compound	case	functional	remark	initial-state O 1s binding-energy shift (relative to its element's mean in the defect-free film) [eV]	initial-state O 1s binding-energy shift (relative to the same atom without the defect) [eV]
amorphous indium gallium zinc oxide with an atomic ratio of In:Ga:Zn = 2:3:1	O atom (bonded to 1 Ga and 2 Zn; 2.59 Å from the defect) at an O vacancy holding one H (charge -1; as H on metal; the missing O was bonded to 1 In and 2 Ga; nearest metals Ga at 1.7 Å, In at 1.8 Å, Ga at 2.1 Å, Ga at 3.0 Å and Ga at 3.5 Å)	r²SCAN	not checked against measurements; a learned potential made the glass; the structure isn't a minimum in HSE06; metals trap two of the electrons, and in HSE06 such forms are almost never as stable as charge +1; includes a lasting rearrangement of the glass; without the cell's charged background, about 0.2 eV higher per unit of positive charge; with the core hole its sign may differ	-0.70	0.12
amorphous In-Ga mixed oxide with a molar In-to-Ga ratio of 1:2	O atom (bonded to 1 In and 3 Ga; 2.87 Å from the defect) at an O vacancy holding one H (charge -1; as H on metal; the missing O was bonded to 1 In and 2 Ga; nearest metals Ga at 1.7 Å, Ga at 1.9 Å, In at 2.2 Å, In at 3.2 Å and Ga at 3.5 Å)	r²SCAN	not checked against measurements; a learned potential made the glass; the structure isn't a minimum in HSE06; metals trap two of the electrons, and in HSE06 such forms are almost never as stable as charge +1; without the cell's charged background, about 0.2 eV higher per unit of positive charge; with the core hole its sign may differ	-0.17	-0.19
low-density amorphous InGaZnO<sub>4</sub> (5.53 g/cm³)	O atom (bonded to 1 In and 2 Ga; 2.84 Å from the defect) at interstitial H (charge +1; as a hydroxyl; nearest metals In at 2.7 Å, In at 2.8 Å, In at 3.0 Å, Ga at 3.2 Å and Ga at 3.3 Å)	r²SCAN	not checked against measurements; a learned potential made the glass; includes a lasting rearrangement of the glass; without the cell's charged background, about 0.2 eV higher per unit of positive charge; with the core hole its sign may differ	0.26	0.10
amorphous In-Ga mixed oxide with a molar In-to-Ga ratio of 1:1	O atom (bonded to 2 In; 3.64 Å from the defect) at an O vacancy with one H 2.5 Å away (charge -1; as H on metal; the missing O was bonded to 3 In; the metals nearest to the vacant site are In at 1.6 Å, In at 1.9 Å, In at 2.2 Å, Ga at 3.2 Å and In at 3.5 Å)	r²SCAN	not checked against measurements; a learned potential made the glass; metals trap two of the electrons, and in HSE06 such forms are almost never as stable as charge +1; without the cell's charged background, about 0.2 eV higher per unit of positive charge; with the core hole its sign may differ	-1.01	0.09
amorphous indium gallium zinc oxide with an atomic ratio of In:Ga:Zn = 3:2:1	O atom (bonded to 2 In and 1 Ga; 2.75 Å from the defect) at an O vacancy with one H 2.0 Å away (charge -1; as H on metal; the missing O was bonded to 3 In and 1 Ga; the metals nearest to the vacant site are Ga at 1.8 Å, In at 1.8 Å, In at 2.2 Å, In at 2.4 Å and Ga at 3.8 Å)	r²SCAN	not checked against measurements; a learned potential made the glass; it may ionize in a larger cell; metals trap two of the electrons, and in HSE06 such forms are almost never as stable as charge +1; without the cell's charged background, about 0.2 eV higher per unit of positive charge; with the core hole its sign may differ	-0.57	-0.28
amorphous Ga-Zn oxide (Ga:Zn = 5:1)	O atom (bonded to 3 Ga; 3.25 Å from the defect) at an O vacancy (charge 0; the missing O was bonded to 3 Ga; nearest metals Ga at 1.5 Å, Ga at 1.6 Å, Ga at 2.3 Å, Ga at 3.4 Å and Ga at 3.4 Å)	r²SCAN	not checked against measurements; a learned potential made the glass; with the core hole its sign may differ	-0.68	-0.10
amorphous Ga-Zn oxide (Ga:Zn = 1:2)	O atom (bonded to 1 Ga and 3 Zn; 3.99 Å from the defect) at interstitial H (charge +1; as a hydroxyl; nearest metals Zn at 2.4 Å, Ga at 2.4 Å, Zn at 2.5 Å, Zn at 2.7 Å and Ga at 2.9 Å)	r²SCAN	not checked against measurements; a learned potential made the glass; without the cell's charged background, about 0.2 eV higher per unit of positive charge; with the core hole its sign may differ	0.28	0.03
amorphous In-Zn mixed oxide with a molar In-to-Zn ratio of 2:1	O atom (bonded to 2 In and 2 Zn; 3.97 Å from the defect) at an O vacancy with one H 3.8 Å away (charge -1; as H on metal; the missing O was bonded to 3 In and 1 Zn; the metals nearest to the vacant site are Zn at 1.8 Å, In at 1.8 Å, In at 2.2 Å, Zn at 2.9 Å and In at 3.2 Å)	r²SCAN	not checked against measurements; a learned potential made the glass; it may ionize in a larger cell; metals trap two of the electrons, and in HSE06 such forms are almost never as stable as charge +1; without the cell's charged background, about 0.2 eV higher per unit of positive charge; with the core hole its sign may differ	-0.08	-0.14